According to DFT-r2SCAN, ZrAg2Zn (P4mm) has a ρλ figure of merit along the worst transport axis of 18.2 ×10⁻¹⁶ Ω m².
According to DFT-r2SCAN, MgTa3S6 (P6322) has a shear modulus μ of 52.9 GPa, a Young's modulus E of 130 GPa, a Poisson ratio of 0.23, a density of 6.73 g cm⁻³, a B of 74.9 GPa and a universal anisotropy index A^U of 0.92.
At the DFT-r2SCAN level, the magnesium iron arsenide MgFe₄As₁₂ (Im3̄) shows a highest ν_NQR(As) of 60.8 MHz.
According to DFT-r2SCAN, MoNi₃Pt₁₂ intermetallic (P4/mmm) has a magnitude of the spin contribution to the molybdenum magnetic moment in the presence of SOC of 0.36 μB.